Simulation summary

The Ca_{Al}-Ge_{Al} associate in alpha-Al2O3 (charge +1, spin 1/2, about C1 symmetry, nucleus: O with 4 Al at 1.87 to 2.18 Å and 1 O at 2.12 Å, with the most spin) was studied in DD-PBE0 on HSE06 geometries, where its Fermi contact hyperfine coupling a_iso of ¹⁷O equals -66.2 MHz, its axial component of the ¹⁷O hyperfine tensor, (A∥ − A_iso)/2 equals -83.7 MHz, its ¹⁷O NQCC equals -8.73 MHz and its Voronoi spin population of the atom equals 0.507 electrons.